{"formula": "ordered BaZr0.5Ti0.5O3", "sg": "Pmm2, no. 25", "case": "-1% isotropic strain within the (001) plane", "xc": "PBEsol", "mean electron effective mass [m_e]": 0.70}
{"formula": "B2S2Te", "sg": "I41md", "xc": "PBE", "volume [Å³/atom]": 17.1}
{"formula": "Ni2CoMn", "sg": "Pmmm, no. 47", "case": "-3% strain applied along the [100] axis", "xc": "PBEsol", "longest distance from Co to its first shell of neighbours [Å]": 2.464, "mean transverse strain [%]": 0.702}
{"formula": "AlCuAg2", "sg": "I-4m2, no. 119", "xc": "PET-MAD-S 1.6 (machine-learned potential)", "bulk modulus [GPa]": 104}
{"formula": "ZnCa2O2Cl2", "sg": "I4/mmm, no. 139", "xc": "PBEsol", "hole mass (harmonic mean over directions) [m_e]": 0.700}
{"formula": "ZnHfSi2O7", "sg": "C2", "xc": "PBEsol", "volume [Å³/atom]": 11.5}
{"formula": "Cs2FBr", "sg": "Fm-3m, no. 225", "xc": "PBEsol", "volume [Å³/atom]": 32.2}
{"formula": "Sn2SSe", "case": "sheet, +2.4% uniaxial strain along a shortest lattice vector, other dimensions held", "xc": "PBE", "remark": "doubtful", "electron affinity [eV]": 3.53}
{"formula": "GaAlN2", "sg": "P3m1", "xc": "LDA", "volume [Å³/atom]": 10.7}
{"formula": "Ni3Eu2Ge2", "sg": "Pmma, no. 51", "xc": "PBE+U", "largest spin moment on one atom [μB]": 6.750}
{"formula": "Fe2CaPbO6", "sg": "P4/mmm, no. 123", "xc": "SevenNet-l3i5 (machine-learned potential)", "elastic constant C44 [GPa]": 58.59}
{"formula": "PbZnSeTe", "sg": "R3m", "xc": "r2SCAN", "lowest optical phonon at the zone centre (negative if imaginary) [cm⁻¹]": 24.13}